Calculated properties

At the HLE17 level, ZrO2 (P42/nmc) shows a mean electron mass of 0.97 electron masses.
At the AK13 level, RbAgC2 (P42/mmc) shows a mean electron mass of 0.58 electron masses.
According to PBEsol, CsAuSeS (P2/m) (superlattice, 4/4 stacking) has a mean electron mass of 0.54 electron masses.
At the MS2 level, TiGeO4 (I41/a) (remark: doubtful) shows a mean electron mass of 3.19 electron masses.
At the PBEsol level, Cs2SnGeI6 (R3m) (superlattice, 2/2 stacking) (remark: doubtful: the gap is so narrow that the bands may be inverted) shows a mean electron mass of 0.09 electron masses.
According to PBEsol, Na2SrSe2 (P-3m1) has a mean electron mass of 0.21 electron masses.
According to r2SCAN, Ca2MoSeO8 (P2/c) (superlattice, 2/2 stacking) has a mean electron mass of 3.28 electron masses.
According to PBEsol, HfTiFe3As2 (hafnium titanium iron arsenide) (R3m) (superlattice, 2/2 stacking) (remark: doubtful) has a mean electron mass of 4.73 electron masses.
According to SCAN, ordered Sn0.125Ge0.125Si0.75 (I-4) (superlattice, 1/1 stacking) has a mean electron mass of 0.27 electron masses.
According to r2SCAN, Ag2AlGaO4 (silver aluminum gallium oxide) (R-3m) (superlattice, 1/1 stacking) has a mean electron mass of 0.41 electron masses.
According to PBEsol, Na2GeO3 (Cmc21) has a mean electron mass of 0.42 electron masses.
At the PBEsol level, Ga2Al2PAs3 (Pmm2) (remark: doubtful) shows a mean electron mass of 0.16 electron masses.